{"formula": "bare Ru(0001) surface", "case": "one impact of a neutral 25 eV Ar atom, incident along the normal, aimed at a point 0.1 Å from the middle of the widest gap between the top atoms, on a line that passes 1.46 Å from Ru at the top and 1.58 Å from Ru at the top, slab at 0 K, depths below the host's highest atom, negative above it", "xc": "r2SCAN molecular dynamics", "remark": "one trajectory, not a mean", "gain in potential energy (at 1.2 fs) [eV]": -0.03, "gain in potential energy (at 7.1 fs) [eV]": 0.01, "gain in potential energy (at 13 fs) [eV]": 0.35, "gain in potential energy (at 19 fs) [eV]": 1.76, "gain in potential energy (at 25.4 fs) [eV]": 6.53, "gain in potential energy (at 31.5 fs) [eV]": 14.82}
{"formula": "bare Pt(111) surface", "case": "one impact of a neutral 14.3 eV Xe atom, incident at 45° from the normal, on a line that passes 0.97 Å from Pt at the top and 1.34 Å from Pt at the top, slab at 0 K, depths below the host's highest atom, negative above it", "xc": "r2SCAN molecular dynamics", "remark": "one trajectory, not a mean", "gain in potential energy (at 90.3 fs) [eV]": 5.91, "gain in potential energy (at 94.3 fs) [eV]": 6.41, "gain in potential energy (at 133.7 fs) [eV]": 3.98, "gain in potential energy (at 174.4 fs) [eV]": 3.91, "gain in potential energy (at 234.7 fs) [eV]": 4.35, "gain in potential energy (at 275.2 fs) [eV]": 3.85}
{"formula": "bare Al(111) surface", "case": "recoil ejection of Al from the surface, kick 25° from the outward normal at a random open azimuth to the Al atom, which has 9 Al-Al bonds to the surface and is outermost, 0.83 nm² cell at 0 K, one trajectory after a recoil of 5.38 eV", "xc": "r2SCAN molecular dynamics", "gain in potential energy (at 75.45 fs) [eV]": 3.19, "gain in potential energy (at 92.78 fs) [eV]": 3.63, "gain in potential energy (at 115.39 fs) [eV]": 3.95, "gain in potential energy (at 140.2 fs) [eV]": 4.15}
{"formula": "1L-MoS₂", "case": "one impact of a neutral 25 eV H atom, incident along the normal, aimed at a point 0.1 Å from the highest Mo atom, on a line that passes 1.77 Å from S at the top and 1.80 Å from S at the top, slab at 0 K, depths below the host's highest atom, negative above it", "xc": "r2SCAN molecular dynamics", "remark": "one trajectory, not a mean", "gain in potential energy (at 53.7 fs) [eV]": 0.58}
{"formula": "Si(100)-(2×1), with one NH2 and one H on each dimer, and every NH2 on the same side of the row", "case": "recoil ejection of NH2 from the surface, kick along the outward normal to the group NH2 as a whole, which has 1 N-Si bond to the surface and whose N lies 0.61 Å below the highest atom, 1.18 nm² cell at 0 K, one trajectory after a recoil of 4.814 eV", "xc": "r2SCAN molecular dynamics", "gain in potential energy (at 7.41 fs) [eV]": 1.33, "gain in potential energy (at 16.19 fs) [eV]": 2.50, "gain in potential energy (at 28.19 fs) [eV]": 3.46, "gain in potential energy (at 46.19 fs) [eV]": 4.02}
{"formula": "restructured a-Si₃N₄ with NH₂ and NH", "case": "recoil ejection of Si(NH2) from the surface, kick along the outward normal to the group Si(NH2) as a whole, which has 3 Si-N bonds to the surface and whose Si lies 2.25 Å below the highest atom, 1.16 nm² cell at 0 K, one trajectory after a recoil of 15.18 eV", "xc": "r2SCAN molecular dynamics", "remark": "a learned potential made the glass", "gain in potential energy (at 6.63 fs) [eV]": 2.58, "gain in potential energy (at 14.79 fs) [eV]": 6.71, "gain in potential energy (at 24.56 fs) [eV]": 9.64, "gain in potential energy (at 43.01 fs) [eV]": 11.04, "gain in potential energy (at 70.24 fs) [eV]": 11.38, "gain in potential energy (at 97.23 fs) [eV]": 11.94}
{"formula": "initially bare W(110), then modified (added Cl: 7.1 per nm²)", "case": "recoil ejection of Cl from the surface, kick along the outward normal to the Cl atom, which has 3 Cl-W bonds to the surface and is outermost, 0.85 nm² cell at 0 K, one trajectory after a recoil of 4.3 eV", "xc": "r2SCAN molecular dynamics", "remark": "the fragment may still share charge with the slab where its flight was stopped", "gain in potential energy (at 10.65 fs) [eV]": 0.59, "gain in potential energy (at 23.43 fs) [eV]": 1.52, "gain in potential energy (at 38.42 fs) [eV]": 2.26, "gain in potential energy (at 53.03 fs) [eV]": 2.70, "gain in potential energy (at 73.34 fs) [eV]": 3.04, "gain in potential energy (at 96.33 fs) [eV]": 3.25}
{"formula": "amorphous SiO2 with 1.4 free OH per nm²", "case": "one impact of a neutral 15 eV Ar atom, incident along the normal, aimed at a point 0.1 Å from the middle of the widest gap between the top atoms, on a line that passes 0.78 Å from O 3.4 Å below the top and 1.48 Å from Si 3.7 Å below the top, slab at 0 K, depths below the host's highest atom, negative above it", "xc": "r2SCAN molecular dynamics", "remark": "the total energy wasn't well conserved; one trajectory, not a mean; a learned potential made the glass", "gain in potential energy (at 68.8 fs) [eV]": 9.03, "gain in potential energy (at 125.8 fs) [eV]": 7.51, "gain in potential energy (at 166.3 fs) [eV]": 6.15, "gain in potential energy (at 208.3 fs) [eV]": 5.47, "gain in potential energy (at 250.3 fs) [eV]": 4.55, "gain in potential energy (at 290.8 fs) [eV]": 4.77}